Calculated properties

We ran HSE06-D3(BJ)//r²SCAN+rVV10 on the reaction O-H* + SnMe(NMe2)3 → O-Sn(NMe2)3* + CH4 (first ligand exchange) on α-cristobalite SiO2(101) with 4.9 single silanols per nm² (1.63 nm² cell) and found that its calculated thin-slab band gap including surface states before the reaction is 7.75 eV, its slab HOMO energy vs. vacuum before reaction is -9.20 eV, its lowest unoccupied orbital energy of the unreacted slab on the vacuum scale is -1.44 eV, its calculated band gap E_g of the thin slab with surface states at the transition-state geometry is 4.14 eV, its calculated thin-slab band gap including surface states after the reaction and removal of any gaseous product is 4.57 eV and its position of the slab's highest filled level on the vacuum scale following the reaction and release of any volatile product is -5.72 eV.